Ni₂GeSi (space group P2₁/m, #11)
functional: RPBE
remark: −0.99 eV on another face
S adsorption energy (RPBE): -0.75 eV

Ag₂Hg₂In intermetallic (space group P-3m1, #164), (0001) surface plane
functional: RPBE
remark: relaxed again to a volume 11% larger than its try's
S adsorption energy (RPBE): 0.43 eV